{"compound": "trigonal MgCu2Se2", "space_group": "P-3m1", "method": "DFT (r2SCAN)", "remark": "without LO-TO splitting", "highest Γ-point phonon frequency [cm-1]": 240}
{"compound": "orthorhombic AgHg2BSe3S", "space_group": "Pmn21", "method": "DFT (r2SCAN)", "me* [m0]": 0.08}
{"compound": "tetragonal BeCd3S4", "space_group": "I-42m", "method": "DFT (r2SCAN)", "volume per atom [Å^3/atom]": 22.1}
{"compound": "tetragonal YVO4 (yttrium orthovanadate)", "space_group": "I41/amd", "system": "-3% equibiaxial strain in (001)", "method": "DD-r2SCANH", "calculated Eg [eV]": 5.48, "measured": "unstrained YVO4 (I41/amd): optical gap 4.0 eV (approximate absorption edge)"}
{"compound": "trigonal GaBP2", "space_group": "P3m1", "system": "+1.6% equibiaxial strain in (10-10)", "method": "DFT (r2SCAN)", "calculated minimum direct band gap [eV]": 1.224}
{"compound": "monoclinic Bi2Se2IBr", "space_group": "Pm", "method": "DFT (LDA)", "volume per atom [Å^3/atom]": 31.7}
{"compound": "BaMg3Te4", "space_group": "P63/mmc", "method": "optB88-vdW", "me* [m0]": 0.25}
{"compound": "rhombohedral Cs2RbMg3H9", "space_group": "R-3m", "method": "DD-RSH-CAM", "calculated Eg [eV]": 5.03}
{"compound": "double perovskite Ba2LuSbO6", "method": "MACE-MPA-0 (machine-learned potential)", "ΔHf [eV atom⁻¹]": -2.87}
{"compound": "triclinic Ti8Al2BiSb", "space_group": "P-1", "method": "PET-OMAD-S (machine-learned potential)", "G_VRH [GPa]": 64.65, "VRH Young's modulus [GPa]": 162.4, "ω_max(Γ) of the simulation cell [cm-1]": 310.2, "mixing energy relative to Ti4AlSb and Ti4AlBi in the C2/m structure [meV per atom]": 0.416, "Poisson's ratio νH in the Hill approximation": 0.256, "vL (polycrystal) [km/s]": 5.662}
{"compound": "W8AlB3", "space_group": "P422", "method": "LAK", "density of states N(E) averaged over approximately EF ± 0.4 eV [states/eV per atom]": 0.497}
{"compound": "tetragonal Al2SnSe", "space_group": "I-42d", "system": "+2% equibiaxial strain in (110)", "method": "DFT (r2SCAN)", "remark": "doubtful", "static dielectric constant": 14.6}